Simulation summary

According to r²SCAN+rVV10, KPu₃Br₈ [No. 221] has a calculated band gap E_g of the nonmetallic spin channel of 4.52 eV. According to r²SCAN+U, the (100) surface of CaLaFeSbO₆ [No. 1] (top layer O, then O, O and CaLaFeSb, from the bulk band edges) has an IP of 4.55 eV. At the r²SCAN+rVV10 with HSE06 band edges level, S incorporated on the O sublattice in C₁₂H₁₂Br₂CdN₂O₂ [No. 2] shows a no-phonon line energy for electron trapping by the defect in charge state +2 of 3.15 eV, a relaxation energy for electron capture in charge state +2 of 1.07 eV, a mean phonon energy ħω for electron capture at q = +2 of 43 meV, a classical energy barrier to non-radiative electron capture by the defect in charge state +2 of 1.00 eV, a luminescence band maximum for radiative capture of an electron by the defect with charge +2 of 2.07 eV and a full width at half maximum of the emission band at 300 K for electron capture at charge +2 of 0.61 eV. At the DD-RSH-CAM level, Al incorporated on the Ti sublattice in HfTiO₄ [No. 88] shows a (+/−) level relative to the valence band maximum of 1.53 eV and a (+/−) level's depth below the conduction band minimum of 4.43 eV.